We ran r²SCAN ΔSCF on r²SCAN+rVV10 geometries on a C atom (in C3H9Si; bonded to 3 H and Si; C-Si 1.90 Å) of reacted SiMe3Cl (split into C3H9Si (on O) and Cl (on Hf)) on clean amorphous HfO2 (coverage 0.84 per nm²) (remark: its lab check passed, but had no case like this; one small patch, and a learned potential made the glass; other products may be lower) and found that its C 1s BE (vs. E_vac of the adsorbate-free surface, one-point calibration to experiment) is 289.56 eV.